Computed values

Formula, Case, Theory, Remark, Result
"NH2/NH-terminated amorphous Si3N4 (4.3 NH2/nm², 4.3 NH/nm²)", "reaction [C2H3O2]* + Mo(NtBu)2(NMe2)2 → NMe2* + [C2H3O2]Mo(NtBu)2(NMe2) (Mo(NtBu)2(NMe2)2 = bis(tert-butylimido)bis(dimethylamido)molybdenum) at a full inhibitor layer of acetic acid (bound by AcOH + NH2* → C2H3O2* + NH3; 4.3 per nm²), less one molecule per cell,, 1.16 nm² periodic slab, gas held at 10 Pa", transition-state theory on r2SCAN+rVV10, not checked against measurements; an unconfirmed saddle; its edge-sharing tetrahedra may be unusually reactive; one patch of a glass that a learned potential made; the slab has a lower form; with estimated vibrations, "log10 of the net rate per site in s⁻¹, ignoring competing reactions (150 °C) -23.5; log10 of the net rate per site in s⁻¹, ignoring competing reactions (250 °C) -20.3; log10 of the net rate per site in s⁻¹, ignoring competing reactions (350 °C) -18.0"
W(110) (clean surface), "reaction SiMe2Cl2 → SiC2H6* + Cl* + Cl* (SiMe2Cl2 = dichlorodimethylsilane), 1.13 nm² periodic slab, gas held at 10 Pa", transition-state theory on rev-vdW-DF2//r2SCAN+rVV10, this method missed its lab check on sticking probabilities; with estimated vibrations, "log10 of the net rate per site in s⁻¹, ignoring competing reactions (150 °C) 2.7; log10 of the net rate per site in s⁻¹, ignoring competing reactions (250 °C) 2.2; log10 of the net rate per site in s⁻¹, ignoring competing reactions (350 °C) 1.8; log10 of the net rate per site in s⁻¹, ignoring competing reactions (450 °C) 1.6"
OH-terminated amorphous SiO2 (4.1 OH nm⁻²), "reaction Hthd → thd* + H* (by O-H scission, opening one of the surface's Si-O bonds; Hthd = 2,2,6,6-tetramethyl-3,5-heptanedione (enol)), 1.45 nm² periodic slab, gas held at 10 Pa", transition-state theory on rev-vdW-DF2//r2SCAN+rVV10, "this method missed its lab check on sticking probabilities; one patch of a glass that a learned potential made; the product can fall back, so it assumes a further step that takes 1 s; the slab has a lower form; with estimated vibrations", "log10 of the net rate per site in s⁻¹, ignoring competing reactions (150 °C) -11.0; log10 of the net rate per site in s⁻¹, ignoring competing reactions (250 °C) -11.9; log10 of the net rate per site in s⁻¹, ignoring competing reactions (350 °C) -12.5; log10 of the net rate per site in s⁻¹, ignoring competing reactions (450 °C) -12.9"
OH-terminated amorphous Al2O3 (7.2 OH nm⁻²), "reaction MoCl5 → MoCl5* (between the inhibitors) at a full inhibitor layer of bis(dimethylamino)dimethylsilane (bound by SiMe2(NMe2)2 + H* → SiC4H12N* + C2H7N; 1.8 per nm²), 1.11 nm² periodic slab, gas held at 10 Pa", transition-state theory on optB88-vdW//r2SCAN+rVV10, "not checked against measurements; from a constrained structure, not a true saddle; one patch of a glass that a learned potential made; the product can fall back, so it assumes a further step that takes 1 s; the slab has a lower form; the top may be a constrained point on the way into the layer; with estimated vibrations", "log10 of the net rate per site in s⁻¹, ignoring competing reactions (250 °C) 0.8; log10 of the net rate per site in s⁻¹, ignoring competing reactions (400 °C) -2.9; log10 of the net rate per site in s⁻¹, ignoring competing reactions (550 °C) -5.2"
Cu(111) (clean surface), "reaction HfCp(NMe2)3 → Hf(NMe2)3* + C5H5* (HfCp(NMe2)3 = (cyclopentadienyl)tris(dimethylamido)hafnium), 0.88 nm² periodic slab, gas held at 10 Pa", transition-state theory on rev-vdW-DF2//r2SCAN+rVV10, "this method missed its lab check on sticking probabilities; a lower path may exist; crowded by its periodic images; the product can fall back, so it assumes a further step that takes 1 s; with estimated vibrations", "log10 of the net rate per site in s⁻¹, ignoring competing reactions (150 °C) -9.2; log10 of the net rate per site in s⁻¹, ignoring competing reactions (250 °C) -8.5; log10 of the net rate per site in s⁻¹, ignoring competing reactions (350 °C) -8.2; log10 of the net rate per site in s⁻¹, ignoring competing reactions (450 °C) -9.0"
bare (100) face of TiN, "reaction [C4H7O]* + Ru(tmm)(CO)3 → [C4H7O]Ru(tmm)(CO)2* + CO (Ru(tmm)(CO)3 = tricarbonyl(trimethylenemethane)ruthenium) at a full inhibitor layer of butanal (bound by butanal → C4H7O* + ½ H2; 5.6 per nm²), 1.78 nm² periodic slab, gas held at 10 Pa", transition-state theory on r2SCAN+rVV10, not checked against measurements; an unconfirmed saddle; its electronic state is in doubt; the separated products may be too high; with estimated vibrations, "log10 of the net rate per site in s⁻¹, ignoring competing reactions (150 °C) -31.2; log10 of the net rate per site in s⁻¹, ignoring competing reactions (250 °C) -25.7; log10 of the net rate per site in s⁻¹, ignoring competing reactions (350 °C) -21.9"
Ru(0001) (clean surface), "reaction HfCp(NMe2)3 → C11H22HfN3* + H* (by C-H scission; HfCp(NMe2)3 = (cyclopentadienyl)tris(dimethylamido)hafnium), 1.01 nm² periodic slab, gas held at 10 Pa", transition-state theory on optB88-vdW//r2SCAN+rVV10, r2SCAN+rVV10 missed its lab check on sticking probabilities; crowded by its periodic images, "log10 of the net rate per site in s⁻¹, ignoring competing reactions (150 °C) 4.1; log10 of the net rate per site in s⁻¹, ignoring competing reactions (250 °C) 4.1; log10 of the net rate per site in s⁻¹, ignoring competing reactions (350 °C) 4.0; log10 of the net rate per site in s⁻¹, ignoring competing reactions (450 °C) 4.0"
amorphous HfO2 with 6.7 OH per nm², "reaction C3H7Cl2Si* + H* → C3H8 + Cl2Si* at a full inhibitor layer of trichloro(propyl)silane (bound by Si(nPr)Cl3 + H* → SiC3H7Cl2* + HCl; 2.5 per nm²), 1.19 nm² cell", transition-state theory on r2SCAN+rVV10, this method missed its lab check on layers' densities and losses; a lower path may exist; one patch of a glass that a learned potential made; the loss may only thin the layer; with estimated vibrations, "log10 of the net rate per site in s⁻¹, ignoring competing reactions (150 °C) -15.4; log10 of the net rate per site in s⁻¹, ignoring competing reactions (250 °C) -10.0; log10 of the net rate per site in s⁻¹, ignoring competing reactions (350 °C) -6.4; log10 of the net rate per site in s⁻¹, ignoring competing reactions (450 °C) -3.8"
OH-terminated amorphous TiO2 (4.1 OH nm⁻²), "reaction HfCp(NMe2)3 → Hf(C5H5)(NMe2)2* + NMe2* (HfCp(NMe2)3 = (cyclopentadienyl)tris(dimethylamido)hafnium), 1.46 nm² periodic slab, gas held at 10 Pa", transition-state theory on HSE06-D3(BJ)//r2SCAN+rVV10, "r2SCAN+rVV10 missed its lab check on sticking probabilities; a higher saddle may lie on the way; one patch of a glass that a learned potential made; the adsorbed molecule has a nearly broken bond; the product can fall back, so it assumes a further step that takes 1 s; with estimated vibrations", "log10 of the net rate per site in s⁻¹, ignoring competing reactions (150 °C) 3.2; log10 of the net rate per site in s⁻¹, ignoring competing reactions (250 °C) 2.0; log10 of the net rate per site in s⁻¹, ignoring competing reactions (350 °C) -1.1; log10 of the net rate per site in s⁻¹, ignoring competing reactions (450 °C) -3.4"
OH-terminated amorphous Ta2O5 (4.7 OH nm⁻²), "reaction O-H* + MoO2(acac)2 → O-MoO2(acac)* + Hacac (MoO2(acac)2 = bis(acetylacetonato)dioxomolybdenum), 1.27 nm² periodic slab, gas held at 10 Pa", transition-state theory on rev-vdW-DF2//r2SCAN+rVV10, this method missed its lab check on sticking probabilities; a higher saddle may lie on the way; a lower path may exist; one patch of a glass that a learned potential made; the slab has a lower form, "log10 of the net rate per site in s⁻¹, ignoring competing reactions (150 °C) 4.2; log10 of the net rate per site in s⁻¹, ignoring competing reactions (250 °C) 4.1; log10 of the net rate per site in s⁻¹, ignoring competing reactions (350 °C) 4.1; log10 of the net rate per site in s⁻¹, ignoring competing reactions (450 °C) 4.0"
Co(0001) (clean surface), "reaction Ru(EtCp)2 → Ru(EtCp)* + EtCp* (Ru(EtCp)2 = bis(ethylcyclopentadienyl)ruthenium) at a full inhibitor layer of aniline (bound by aniline → C6H6N* + ½ H2; 2.0 per nm²), 1.47 nm² periodic slab, gas held at 10 Pa", transition-state theory on optB88-vdW//r2SCAN+rVV10, "not checked against measurements; from a constrained structure, not a true saddle; the inhibitors move aside, over an unknown barrier; the product can fall back, so it assumes a further step that takes 1 s; with estimated vibrations", "log10 of the net rate per site in s⁻¹, ignoring competing reactions (150 °C) -8.7; log10 of the net rate per site in s⁻¹, ignoring competing reactions (250 °C) -8.9; log10 of the net rate per site in s⁻¹, ignoring competing reactions (350 °C) -9.5"
"amorphous WO3 with an OH density of 4.1 nm⁻², as a model of native W oxide", "reaction O-H* + HfCpCl3 → O-Hf(C5H5)Cl2* + HCl (HfCpCl3 = trichloro(cyclopentadienyl)hafnium), 1.46 nm² periodic slab, gas held at 10 Pa", transition-state theory on r2SCAN+rVV10, this method missed its lab check on sticking probabilities; a lower path may exist; one patch of a glass that a learned potential made, "log10 of the net rate per site in s⁻¹, ignoring competing reactions (150 °C) 4.0; log10 of the net rate per site in s⁻¹, ignoring competing reactions (250 °C) 3.2; log10 of the net rate per site in s⁻¹, ignoring competing reactions (350 °C) 2.3; log10 of the net rate per site in s⁻¹, ignoring competing reactions (450 °C) 1.6"